Calculations on a Mo6B5(100) slab (No. 38) with DFT (PBEsol) yield a surface energy γ of 3.5 J/m2. With DFT (r2SCAN), we obtain for Zn4Si (No. 166) a mean atomic volume of 15 Å³/atom.